Simulation summary

Boltzmann transport at a constant relaxation time (r2SCAN's bands fitted to HSE06's, with spin-orbit coupling) predicts that mercury arsenide (HgAs₂) (P6₃/mmc) (temperature: 600, bands: hse06, doping: 21) has a Seebeck coefficient with 10²¹ electrons per cm³ at 600 K from the bands alone of -74 μV/K, a conductivity mass with 10²¹ electrons per cm³ at 600 K of 0.27 mₑ, a complexity factor with 10²¹ electrons per cm³ at 600 K of 10.0, a peak power factor with electrons at 600 K for 10 fs of 66.1 μW/(cm K²), a peak power factor with electrons at 600 K for 10 fs along the best axis of 76.5 μW/(cm K²) and a ratio of the best axis's peak power factor with electrons at 600 K to the worst axis's at that doping of 1.7.